Calculated properties

- tetragonal Zr₂RuIrSn₂ (P-4m2): r2SCAN ρ 9.22 g/cc, decomposition energy (negative if stable) 140 meV/atom, cohesive energy of the solid 5.81 eV atom⁻¹, density of states at the Fermi energy 1.51 per eV per atom
- rhombohedral La₂GeTe (R-3m): PBE ρ 6.05 g/cc, decomposition energy (negative if stable) -53 meV/atom, cohesive energy of the solid 4.93 eV atom⁻¹, density of states at the Fermi energy 0.15 per eV per atom
- tetragonal CsCaFe₄As₄ (P4/mmm): r2SCAN ρ 5.43 g/cc, decomposition energy (negative if stable) 23 meV/atom, cohesive energy of the solid 3.76 eV atom⁻¹, density of states at the Fermi energy 0.57 per eV per atom
- NaSbSe2 (P4122): r2SCAN+rVV10 ρ 4.78 g/cc, cohesive energy of the solid 3.08 eV atom⁻¹ [lab value: NaSbSe2 (β, NaCl type, high-temperature modification, Fm-3m): density = 4.68 g/cm³ (directly measured, not X-ray density)]
- Ba2Pt (Pnnm): PBE ρ 5.92 g/cc, decomposition energy (negative if stable) -49 meV/atom, cohesive energy of the solid 3.77 eV atom⁻¹, density of states at the Fermi energy 0.37 per eV per atom
- CaCO3 (P212121): PBE ρ 2.61 g/cc, decomposition energy (negative if stable) 13 meV/atom, cohesive energy of the solid 6.09 eV atom⁻¹ [lab value: CaCO3 (R-3c): cohesive energy = 2849.3 kJ/mol (298.15 K, enthalpy of atomisation at 298 K); CaCO3 (calcite, R-3c): density = 2.72 g/cm³]
- Ba2AsI (R-3m): r2SCAN+rVV10 ρ 4.80 g/cc, decomposition energy (negative if stable) -69 meV/atom, cohesive energy of the solid 4.00 eV atom⁻¹
- Pb2ZnWO6 (Pmn21): r2SCAN+rVV10 ρ 9.58 g/cc, decomposition energy (negative if stable) 13 meV/atom, cohesive energy of the solid 5.18 eV atom⁻¹
- TiVCS (P-3m1): r2SCAN ρ 5.00 g/cc, decomposition energy (negative if stable) 63 meV/atom, cohesive energy of the solid 6.11 eV atom⁻¹, density of states at the Fermi energy 0.49 per eV per atom
- cubic Lu₇AlC₂ (Fm-3m): r2SCAN ρ 9.47 g/cc, decomposition energy (negative if stable) 174 meV/atom, cohesive energy of the solid 5.17 eV atom⁻¹, density of states at the Fermi energy 0.56 per eV per atom
- monoclinic Cr(SO₄)Cl (C2/c): r2SCAN+U ρ 3.20 g/cc
- monoclinic Ca₃Y₄Te₅Cl₈ (C2/m): r2SCAN ρ 3.45 g/cc, decomposition energy (negative if stable) 53 meV/atom, cohesive energy of the solid 4.46 eV atom⁻¹
- tetragonal Co₃ZnH (P4/mmm): PBEsol ρ 8.83 g/cc, density of states at the Fermi energy 0.91 per eV per atom
- MnHfO3 (R-3c): r2SCAN+U ρ 7.67 g/cc
- monoclinic MgPtI₄ (P2₁/c): optB86b-vdW ρ 6.11 g/cc
- double perovskite Cs₂AgAuCl₆ (I4/mmm): r2SCAN ρ 4.37 g/cc, decomposition energy (negative if stable) -19 meV/atom, cohesive energy of the solid 2.87 eV atom⁻¹
- PaURu2 (F-43m): PBE ρ 15.63 g/cc, decomposition energy (negative if stable) 174 meV/atom, cohesive energy of the solid 6.91 eV atom⁻¹, density of states at the Fermi energy 1.97 per eV per atom
- tetragonal Hf₃Ta₂Ir₃ (P4mm): r2SCAN ρ 17.43 g/cc, decomposition energy (negative if stable) 133 meV/atom, cohesive energy of the solid 7.74 eV atom⁻¹, density of states at the Fermi energy 0.61 per eV per atom
- tetragonal SrMnSi₂O₆ (I4/m): r2SCAN+U ρ 3.52 g/cc, decomposition energy (negative if stable) 91 meV/atom
- monoclinic Cs₃YBr₆ (P2₁/c): r2SCAN+rVV10 ρ 3.81 g/cc, decomposition energy (negative if stable) 44 meV/atom, cohesive energy of the solid 3.68 eV atom⁻¹
- orthorhombic ZrIrSi (Pnma), spin polarisation off: PBE ρ 10.63 g/cc, cohesive energy of the solid 7.16 eV atom⁻¹, density of states at the Fermi energy 0.63 per eV per atom
- YNiSn (Pnma): PBE ρ 7.17 g/cc, decomposition energy (negative if stable) -82 meV/atom, cohesive energy of the solid 4.73 eV atom⁻¹, density of states at the Fermi energy 0.58 per eV per atom
- tetragonal U₃Sb₂N₂ (I4/mmm): HSE06 ρ 10.63 g/cc
- hexagonal CsPdF₃ (P6₃/mmc): PBE ρ 4.69 g/cc, decomposition energy (negative if stable) 163 meV/atom, cohesive energy of the solid 3.35 eV atom⁻¹